First-principles data

According to r²SCAN+SOC, InZnAsSe (11-20) [R3m] (12.5 Å thick) has an EA of 4.1 eV.
According to HSEsol+SOC, a sheet of BiSb2GaSe6 [Cm] (1 layer) (remark: doubtful) has an EA of 5.1 eV.